First-principles data

| Formula | System | Method | Remark | Result |
|---|---|---|---|---|
| bare TiN(100) | bis(ethylbenzene)molybdenum adsorbed on a full inhibitor layer of butylphosphonic acid (bound by BuPO3H2 → PC4H10O3* + ½ H2; 5.6 per nm²), less one molecule per cell,, 1.78 nm² cell | transition-state theory on r²SCAN+rVV10 | not checked against measurements; its electronic state is in doubt; with estimated vibrations | log10 of the rate constant for non-dissociative desorption in s⁻¹ at 150 °C 12.9 |
| clean ruthenium (0001) surface | (cyclopentadienyl)tris(dimethylamido)hafnium adsorbed on a full inhibitor layer of N,N-dimethylaniline (bound by PhNMe2 → C8H10N* + ½ H2; 1.9 per nm²), 1.57 nm² cell | transition-state theory on rev-vdW-DF2//r²SCAN+rVV10 | not checked against measurements; with estimated vibrations | log10 of the rate constant for non-dissociative desorption in s⁻¹ at 150 °C 12.4 |
| amorphous SiO2 with 4.1 OH per nm² | Si2Cl6 adsorbed on a full inhibitor layer of (dimethylamino)trimethylsilane (bound by SiMe3(NMe2) + H* → SiC3H9* + C2H7N; 2.8 per nm²), less one molecule per cell,, 1.45 nm² cell | transition-state theory on HSE06-D3(BJ)//r²SCAN+rVV10 | not checked against measurements; one patch of a glass that a learned potential made; the slab has a lower form; with estimated vibrations | log10 of the rate constant for non-dissociative desorption in s⁻¹ at 250 °C 11.6; log10 of the rate constant for non-dissociative desorption in s⁻¹ at 400 °C 12.8 |
| clean molybdenum (110) surface | bis(cyclopentadienyl)dihydridomolybdenum adsorbed on a full inhibitor layer of butanethiol (bound by BuSH → C4H9S* + ½ H2; 5.9 per nm²), less one molecule per cell,, 1.54 nm² cell | transition-state theory on rev-vdW-DF2//r²SCAN+rVV10 | not checked against measurements; with estimated vibrations | log10 of the rate constant for non-dissociative desorption in s⁻¹ at 150 °C 12.6 |
| amorphous Si3N4 surface with 4.3 NH2 nm⁻² and 4.3 NH nm⁻² | tricarbonyl(trimethylenemethane)ruthenium adsorbed on a full inhibitor layer of dichlorodimethylsilane (bound by SiMe2Cl2 + H* → SiC2H6Cl* + HCl; 2.6 per nm²), 1.16 nm² cell | transition-state theory on HSE06-D3(BJ)//r²SCAN+rVV10 | not checked against measurements; one patch of a glass that a learned potential made; the slab has a lower form; with estimated vibrations | log10 of the rate constant for non-dissociative desorption in s⁻¹ at 150 °C 11.9 |
| clean tungsten (110) surface | H2 adsorbed on a full inhibitor layer of trimethoxy(propyl)silane (bound by Si(nPr)(OMe)3 → SiC5H13O2* + CH2O* + ½ H2; 2.0 per nm²), 1.48 nm² cell | transition-state theory on optB88-vdW//r²SCAN+rVV10 | r2SCAN+rVV10 missed its lab check on layers' densities and losses; the reference surface relaxed to a lower form | log10 of the rate constant for non-dissociative desorption in s⁻¹ at 150 °C 11.8; log10 of the rate constant for non-dissociative desorption in s⁻¹ at 250 °C 11.7; log10 of the rate constant for non-dissociative desorption in s⁻¹ at 350 °C 11.7; log10 of the rate constant for non-dissociative desorption in s⁻¹ at 450 °C 11.7 |
| amorphous Al2O3 surface with 7.2 OH groups per nm² after bis(tert-butylimido)bis(dimethylamido)molybdenum reacts with O-H* to form O-Mo(NtBu)2(NMe2)* and release dimethylamine | H2 adsorbed, 2.22 nm² cell | transition-state theory on rev-vdW-DF2//r²SCAN+rVV10 | not checked against measurements; one patch of a glass that a learned potential made; the precursor's own reaction is doubtful; the slab has a lower form | log10 of the rate constant for non-dissociative desorption in s⁻¹ at 350 °C 13.1; log10 of the rate constant for non-dissociative desorption in s⁻¹ at 450 °C 13.0 |
| Si(110), with one H on each top Si atom | methylsilane adsorbed, 1.25 nm² cell | transition-state theory on optB88-vdW//r²SCAN+rVV10 | not checked against measurements | log10 of the rate constant for non-dissociative desorption in s⁻¹ at 150 °C 12.3; log10 of the rate constant for non-dissociative desorption in s⁻¹ at 250 °C 12.7; log10 of the rate constant for non-dissociative desorption in s⁻¹ at 350 °C 13.0; log10 of the rate constant for non-dissociative desorption in s⁻¹ at 450 °C 13.2 |
| OH-terminated amorphous HfO2 (6.7 OH nm⁻²) | tetrakis(ethylmethylamido)hafnium adsorbed on a full inhibitor layer of acetic acid (bound by AcOH + OH* → C2H3O2* + H2O; 6.7 per nm²), less one molecule per cell,, 1.19 nm² cell | transition-state theory on optB88-vdW//r²SCAN+rVV10 | not checked against measurements; crowded by its periodic images; one patch of a glass that a learned potential made; with estimated vibrations | log10 of the rate constant for non-dissociative desorption in s⁻¹ at 150 °C 10.7 |
| Si0.5Ge0.5(100)-(2×1), with one H on each dimer atom | Si2H6 adsorbed, 1.22 nm² cell | transition-state theory on ωB97M-V//r²SCAN+rVV10 | not checked against measurements; one random arrangement of the alloy | log10 of the rate constant for non-dissociative desorption in s⁻¹ at 150 °C 10.9; log10 of the rate constant for non-dissociative desorption in s⁻¹ at 250 °C 11.8; log10 of the rate constant for non-dissociative desorption in s⁻¹ at 350 °C 12.4; log10 of the rate constant for non-dissociative desorption in s⁻¹ at 450 °C 12.8 |
| clean copper (111) surface | Co(CO)3(NO) adsorbed, 0.88 nm² cell | transition-state theory on optB88-vdW//r²SCAN+rVV10 | not checked against measurements | log10 of the rate constant for non-dissociative desorption in s⁻¹ at 150 °C 12.3 |
| OH-terminated amorphous Ta2O5 (4.7 OH nm⁻²) | tricarbonyl(trimethylenemethane)ruthenium adsorbed on a full inhibitor layer of bis(dimethylamino)dimethylsilane (bound by SiMe2(NMe2)2 + H* → SiC4H12N* + C2H7N; 3.1 per nm²), less one molecule per cell,, 1.27 nm² cell | transition-state theory on HSE06-D3(BJ)//r²SCAN+rVV10 | not checked against measurements; one patch of a glass that a learned potential made; the slab has a lower form; with estimated vibrations | log10 of the rate constant for non-dissociative desorption in s⁻¹ at 150 °C 12.3 |
| clean TiSi2(001) with the C54 structure | HfCl4 adsorbed on a full inhibitor layer of acetylacetone (enol) (bound by Hacac → C5H7O2* + H*; 2.6 per nm²), 1.57 nm² cell | transition-state theory on r²SCAN+rVV10 | not checked against measurements; the slab has a lower form; with estimated vibrations | log10 of the rate constant for non-dissociative desorption in s⁻¹ at 150 °C 12.0 |
| hydroxylated monoclinic ZrO2(-111), with 4.5 bridging OH per nm² | MoCl5 adsorbed on a full inhibitor layer of acetylacetone (enol) (bound by Hacac + OH* → C5H7O2* + H2O; 3.0 per nm²), 1.33 nm² cell | transition-state theory on rev-vdW-DF2//r²SCAN+rVV10 | not checked against measurements; the adsorbed precursor is ionized, so this holds only at about one per cell; with estimated vibrations | log10 of the rate constant for non-dissociative desorption in s⁻¹ at 250 °C 13.0 |